sulvanite-type Cu$_3$TaS$_4$ | rev-vdW-DF2 (remark: doubtful: it includes the strain energy of another functional's geometry) | energy of formation: -0.74 eV per atom